DFT results

formula	space group	method	(ρλ)_max (worst transport axis) [×10⁻¹⁶ Ω m²]
TiTe (titanium monotelluride)	P63/mmc	r²SCAN	51.6
ScPdAu4	C2/m	r²SCAN	17.1